Computed values

* Ti3Ni3PdAs4 [No. 6]: DFT (r2SCAN) nearest-neighbour bond length d(Ni–As) 2.29 Å, nearest-neighbour bond length d(Pd–As) 2.45 Å, nearest-neighbour bond length d(Ti–As) 2.54 Å